CeZr2GeO8 (I-42m) / HSE06 hybrid DFT / calculated least direct gap 3.52 eV / calculated band gap with spin-orbit coupling 3.34 eV / calculated least direct gap with spin-orbit coupling 3.34 eV
tetragonal HfZr$_2$Ru$_5$B$_2$ (P4/mbm) / r2SCAN meta-GGA / colour CIELAB (L*) 77 / colour CIELAB (a*) -1 / colour CIELAB (b*) -4 / colour CIELAB (C*) 4
monoclinic La$_4$PdPTe$_2$ (P2/m) / r²SCAN+rVV10 / electrons per atom (filled shells, La 5d) 2.1 / electrons per atom (filled shells, La 4f) 0.2 / band centre from the Fermi level (filled shells, La 4f) -2.36 eV / electrons per atom (filled shells, Pd 4d) 9.2 / band centre from the Fermi level (filled shells, Pd 4d) -3.46 eV / electrons per atom (filled shells, P 3p) 3.8
CuZnW2O8 (P1) / r2SCAN meta-GGA / cohesive energy with spin-orbit coupling 5.56 eV/atom
monoclinic Na$_3$La$_2$HoSe$_6$ (C2/m) / r²SCAN+rVV10 / distance to the next valence band 0.00 eV
rhombohedral La$_3$Ir$_2$ (R$\bar{3}$c) / r2SCAN meta-GGA / volume 30.0 Å³/atom
tetragonal Nb$_3$Ru$_2$Au (P4/mmm) / r2SCAN meta-GGA / field gradient Vzz (Ru) 2.22 ×10²¹ V/m² / field gradient's asymmetry (Ru) 0.00 / quadrupole coupling size (Ru) 24.7 MHz / highest NQR line (Ru) 7.42 MHz
tetragonal YMg$_8$Zn$_4$ (I4/mmm) / r2SCAN meta-GGA / mean Bader basin volume (Y) 21.1 Å³ / mean Bader basin volume (Mg) 9.6 Å³ / mean Bader basin volume (Zn) 37.7 Å³
orthorhombic BaRuN$_3$ (Cmcm) / r2SCAN meta-GGA / field gradient Vzz (Ba) -5.76 ×10²¹ V/m² / field gradient's asymmetry (Ba) 0.36 / quadrupole coupling size (Ba) 32.8 MHz / highest NQR line (Ba) 16.8 MHz / field gradient Vzz (Ru) 2.59 ×10²¹ V/m² / field gradient's asymmetry (Ru) 0.70
KHC2O4 (P21/c) / r²SCAN+rVV10 / elastic constant (C46) 8.4 GPa
monoclinic TlInZrSe$_3$ (P2$_1$/m) / r²SCAN+rVV10 / electrons per atom (filled shells, Tl 6s) 1.8 / band centre from the valence band top (filled shells, Tl 6s) -5.52 eV / electrons per atom (filled shells, Tl 6p) 1.0 / electrons per atom (filled shells, In 5s) 1.5 / band centre from the valence band top (filled shells, In 5s) -3.89 eV / electrons per atom (filled shells, In 5p) 1.4
hexagonal LaNi$_2$Ge (P6$_3$/mmc) / r2SCAN meta-GGA / electrons per atom (filled shells, La 5d) 2.1 / band centre from the Fermi level (filled shells, La 5d) -2.47 eV / electrons per atom (filled shells, La 4f) 0.2 / band centre from the Fermi level (filled shells, La 4f) -1.78 eV / electrons per atom (filled shells, Ni 3d) 8.9 / band centre from the Fermi level (filled shells, Ni 3d) -1.99 eV
orthorhombic LaAsS (Pnma) / r2SCAN meta-GGA / electrons per atom (filled shells, La 5d) 1.9 / electrons per atom (filled shells, La 4f) 0.2 / band centre from the Fermi level (filled shells, La 4f) -2.03 eV / electrons per atom (filled shells, As 4s) 1.7 / band centre from the Fermi level (filled shells, As 4s) -10.43 eV / electrons per atom (filled shells, As 4p) 3.4
RbLi₂TaSe₄ (Ama2) / r²SCAN with spin–orbit coupling / valence spin splitting 0.00 meV / valence spin splitting coefficient α 0.05 eV Å / conduction spin splitting 43 meV / conduction spin splitting coefficient α 0.22 eV Å
rhombohedral Li$_2$CaAl$_2$Ge$_2$ (R$\bar{3}$m) / r2SCAN meta-GGA / states at the Fermi level 0.12 per eV per atom
Ag2AuSnS4 (I-42m) / r2SCAN meta-GGA / reflectance (450 nm) 18 % / reflectance (550 nm) 23 % / reflectance (633 nm) 23 % / reflectance (650 nm) 23 %
cubic Rb$_2$LiVF$_6$ (Fm$\bar{3}$m) / r²SCAN+U / electron density of states mass 11 m_e / effective density of conduction states at 300 K 9e+20 per cm³ / distance to the next conduction band of its spin 2.08 eV / distance to the conduction bottom of the other spin 1.24 eV / hole mass 22 m_e / hole density of states mass 14 m_e
Th2O(AsO3)(AsO4) (Cm) / r²SCAN shifted to the HSE06 gap / refractive index at 589 nm (along b) 1.91 / refractive index at 589 nm (at 60° from a) 1.93 / refractive index at 589 nm (at 24° from c) 2.00
rhombohedral SrCaIrZn (R3m) / r²SCAN+rVV10 / unscreened plasma energy of free electrons 3.98 eV / lowest plasmon 6.77 eV / plasmonic quality −ε1/ε2 at 633 nm 0.30 / sunlight absorbed by an opaque piece 45 % / daylight through a 10 nm film 35 % / width of hyperbolic range 0.00 eV
tetragonal PdAgAl$_2$ (P4/mmm) / r2SCAN meta-GGA / electrons per atom (filled shells, Pd 4d) 9.4 / band centre from the Fermi level (filled shells, Pd 4d) -4.36 eV / electrons per atom (filled shells, Ag 4d) 9.7 / band centre from the Fermi level (filled shells, Ag 4d) -6.22 eV / electrons per atom (filled shells, Al 3p) 2.4 / band centre from the Fermi level (filled shells, Al 3p) -4.38 eV
trigonal InHfNbO$_6$ (P$\bar{3}$1c) / r2SCAN meta-GGA / mean Bader charge (In) 2.06 e / mean Bader charge (Hf) 2.69 e / mean Bader charge (Nb) 2.86 e / mean Bader charge (O) -1.27 e
cubic RbCdF$_3$ / r2SCAN meta-GGA / field gradient Vzz (Rb) 0.00 ×10²¹ V/m² / field gradient Vzz (Cd) 0.00 ×10²¹ V/m² / field gradient Vzz (F) 7.90 ×10²¹ V/m² / field gradient's asymmetry (F) 0.00
W2O2Te3Se4Cl8 (Cc) / r²SCAN+U+rVV10 / electron mass (along c) 0.92 m_e / electron mass (normal to the bc plane) 12 m_e / electron mass (along b) 18 m_e
gibbsite Al(OH)$_3$ (P2$_1$/c) / HSE06 hybrid DFT / calculated band gap 7.32 eV